Computed values

When a (0 1 0)-oriented surface of ZrHf3CN in Amm2, #38 (11.3 Å thick) is calculated with DFT (PBE), the density of states within about 0.2 eV of the Fermi level is 0.726 states/eV per atom.
We ran DFT (PBE) on a (0 1 0)-oriented surface of AgW2 in Fmmm, #69 (6.6 Å thick) and found that its density of states within about 0.2 eV of the Fermi level is 0.822 states/eV per atom.
When a (1 1 0)-oriented surface of PdPtSi2 in Pmc2_1, #26 (9.2 Å thick) is calculated with DFT (PBE), the density of states within about 0.2 eV of the Fermi level is 0.353 states/eV per atom.
When the (11-20) surface of NbTaC in P3m1 (6.3 Å film) is calculated with DFT (PBE), the density of states within about 0.2 eV of the Fermi level is 0.944 states/eV per atom.
We ran DFT (PBEsol) on a (1 1 0)-oriented surface of CuTi in P4/mmm, #123 (5.6 Å thick) and found that its density of states within about 0.2 eV of the Fermi level is 1.398 states/eV per atom.
When the (11-20) surface of MnCo in P-6m2 (6.1 Å film) is calculated with r2SCAN meta-GGA, the density of states within about 0.2 eV of the Fermi level is 0.907 states/eV per atom, the spin polarisation near the Fermi level is -49.42 % and the largest spin moment on one atom is 3.868 μB.
We ran DFT (PBEsol) on the (110) surface of CoCu2 in Fm-3m (5.9 Å film) and found that its density of states within about 0.2 eV of the Fermi level is 1.545 states/eV per atom, its spin polarisation near the Fermi level is -72.42 % and its largest spin moment on one atom is 1.794 μB.
When Ru2YSi2 in I4/mmm, #139 is calculated with DFT (PBE), the density of states within about 0.2 eV of the Fermi level is 0.505 states/eV per atom.
When NaCl-type HfC is calculated with SCAN, the density of states within about 0.2 eV of the Fermi level is 0.123 states/eV per atom.
We ran DFT-LDA on a (1 0 0)-oriented surface of monoclinic CoGe in C2/m, #12 (11.4 Å thick) and found that its density of states within about 0.2 eV of the Fermi level is 0.716 states/eV per atom.
We ran r2SCAN+rVV10 on L12 AgPt3 in Pm-3m and found that its density of states within about 0.2 eV of the Fermi level is 0.855 states/eV per atom and its mean Fermi velocity is 4.478 10⁵ m/s.
We ran DFT (PBE) on a (110) slab of AgSc (about 7 Å thick, with zinc in place of the outermost scandium) and found that its density of states within about 0.2 eV of the Fermi level is 0.639 states/eV per atom.